First-principles data

We ran LDA on a 2D form of 4H-NbSe2 [P-6m2] (4 ML) and found that its D(E) averaged from about 0.2 eV below to about 0.2 eV above E_F is 0.874 states/eV per atom.

We ran PBE on the (001) surface of CaC2 [Cmcm] (11.9 Å film) and found that its surface energy per unit area is 1.03 J/m^2.

We ran PBE on the neutral H interstitial in 2H-SiC (48-site supercell) and found that its greatest distance moved by any host atom is 0.039 Å.

When a neutral vacancy on the Sb sublattice in indium antimonide (InSb) (In-rich limit, 32-atom supercell) is calculated with PBE+D3(BJ) (remark: doubtful: it includes the strain energy of another functional's geometry), the energy of formation is 2.38 eV.

When a (11-20)-oriented surface of zirconium tungsten carbide (ZrWC) [P3m1] (t_film = 4.7 Å) is calculated with PBE, the work function is 3.33 eV.

We ran PBE on a neutral vacancy on the I sublattice in lithium mercury iodide (Li2HgI4) [P-42m] (28-site supercell) and found that its mean outward displacement of first-shell atoms from the defect site is 0.572 Å and its greatest distance moved by any host atom is 0.753 Å.

We ran PBE on a neutral vacancy on the Ta sublattice (site 2 of 2) in yttrium scandium tantalum oxide (YScTa2O8) [P2] (24-site supercell) and found that its net spin magnetization integrated over the cell is 5 μ_B and its maximum spin magnetic moment on a single atom is 0.697 μ_B.

We ran PBE on the hcp Zn (0001) surface [P6_3/mmc] (t_film = 14.8 Å) and found that its surface energy per unit area is 0.36 J/m^2. When it is measured, the surface energy is 0.575 J/m² (hcp, single crystal, (0001) face, cleavage).

We ran LAK on vanadium hafnium niobium oxide (VHf2NbO8) [I-4] (remark: doubtful: it includes the strain energy of another functional's geometry) and found that its formation enthalpy is -3.40 eV atom⁻¹.

When a (11-20)-oriented surface of potassium mercury antimonide (KHgSb) [P6_3/mmc] (t_film = 4.8 Å) is calculated with PBE, the electron affinity (EA) is 2.20 eV.

We ran PET-OMat-S (machine-learned potential) on a (11-20)-oriented surface of K4PtNi intermetallic [R-3m] (t_film = 5.3 Å) and found that its surface energy per unit area is 0.18 J/m^2.

We ran PET-MAD-S 1.6 (machine-learned potential) on a (11-20)-oriented surface of PtZnSn2 intermetallic [P-3m1] (t_film = 6.6 Å) and found that its surface energy per unit area is 0.90 J/m^2.